Computed values

crystal & space group & functional & remark & total magnetic moment per atom [μB per atom] \\
\hline
Mn$_{2}$FeVN$_{4}$ & P4/mmm & DFT (r2SCAN) & - & 0.24 \\
YThBeAl2Si3 & P3m1 & DFT (LDA) & - & 0.00 \\
Mo$_{3}$Se$_{2}$S$_{20}$ & P1 & r2SCAN+rVV10 & - & 0.00 \\
Na$_{18}$PtV$_{5}$Cl$_{36}$ & P-1 & hybrid DFT (HSE06) & the magnetic order is undecided & 0.18 \\
rubidium orthovanadate & P2$_{1}$3 & DFT (r2SCAN) & - & 0.00 \\
MgNb$_{3}$O$_{6}$ & P-62m & DFT (r2SCAN) & - & 0.00 \\
In$_{2}$TiWB$_{4}$O$_{6}$N$_{4}$ & P312 & DFT (r2SCAN) & - & 0.00 \\
TlB3O5 & P212121 & DFT (r2SCAN) & - & 0.00 \\
K$_{2}$Sr$_{2}$Te$_{3}$ & R-3m & vdW-DF-cx & - & 0.00 \\
RbDy$_{2}$CuS$_{4}$ & Cmcm & r2SCAN+rVV10 & 4f moments left out & 0.00 \\
SbO(SO4)F & P21/c & r2SCAN+rVV10 & - & 0.00 \\
Na$_{3}$TlF$_{6}$ & P2$_{1}$/c & r2SCAN+rVV10 & - & 0.00 \\
FeNiGa & F-43m & DFT (r2SCAN) & - & 1.00 \\
HgPd$_{2}$Te$_{6}$ & R-3 & r2SCAN+rVV10 & - & 0.00 \\
ReN$_{2}$H & P3m1 & r2SCAN+rVV10 & - & 0.00 \\
ordered AgInTe$_{0.5}$Se$_{1.5}$ & C2 & r2SCAN+rVV10 & - & 0.00 \\
Ag$_{3}$Ir$_{4}$O$_{14}$ & R-3m & DFT (r2SCAN) & - & 0.00 \\
In3SbO7 & P-1 & DFT (r2SCAN) & - & 0.00 \\
Li$_{3}$Ag$_{9}$Te$_{2}$ & P2$_{1}$/m & DFT (r2SCAN) & - & 0.00 \\
lanthanum oxyiodide & P4/nmm & DFT (r2SCAN) & - & 0.00 \\
Ti8Sn15WO48 & Cmm2 & hybrid DFT (HSE06) & the magnetic order is undecided & 0.00 \\
Li$_{2}$Nb$_{3}$Ga$_{7}$O$_{2}$ & Pmma & DFT (r2SCAN) & - & 0.00 \\
NiRh$_{8}$ & I4/mmm & DFT (r2SCAN) & - & 0.00 \\
ordered Ga$_{0.5}$Al$_{0.5}$Te & Cm & r2SCAN+rVV10 & - & 0.00 \\